Compound, System, Method, Remark, Result
a-InGaZnO4 model prepared by cooling at 270 K/ps, "O atom (neighbours Ga at 1.91 Å (which has 5 O), Ga at 1.91 Å (5 O), In at 2.20 Å (5 O); 3.59 Å from the defect) at an O vacancy holding one H (charge -1; as H on metal; the missing O was bonded to 2 In and 1 Ga; nearest metals Zn at 1.5 Å, In at 1.9 Å, Zn at 2.1 Å, Zn at 2.6 Å and Ga at 3.0 Å)", HSE06 on r2SCAN geometries, "such values missed their lab check; a learned potential made the glass; metals trap two of the electrons, and in HSE06 such forms are almost never as stable as charge +1; includes a lasting rearrangement of the glass", nuclear quadrupole coupling constant C_Q of ¹⁷O 3.36 MHz; EFG tensor asymmetry 0.70
amorphous SiO2 with 4.1×10¹⁴ OH/cm², "tricarbonyl(trimethylenemethane)ruthenium adsorbed on a full inhibitor layer of trimethoxy(phenyl)silane (bound by SiPh(OMe)3 + H* → SiC8H11O2* + CH4O; 2.1 per nm²), lateral cell area 1.45 nm², under 10 Pa of gas", transition-state theory on optB88-vdW//r2SCAN+rVV10, not checked against measurements; one patch of a glass that a learned potential made; the slab has a lower form; with estimated vibrations, "log10 θ_mol,eq (fractional, non-reactive) at 250 °C -6.4"